Simulation summary

CoFe3B4 in Pm, -3.6% biaxial strain in the (010) plane | DFT-PBE | lattice parameter along the a axis: 3.828 Å | b-axis lattice constant: 3.105 Å | cell length c: 5.175 Å | density ρ: 7.281 g cm⁻³ | average nearest-neighbor distance: 1.950 Å | smallest first-neighbour distance of boron: 1.848 Å
antiperovskite Mn3ZnC, NM calculation | DFT-PBE | lattice parameter along the a axis: 3.778 Å | density ρ: 7.456 g cm⁻³ | average nearest-neighbor distance: 2.046 Å [expt.: Mn3ZnC (perovskite, Pm-3m): a = 3.92 Å]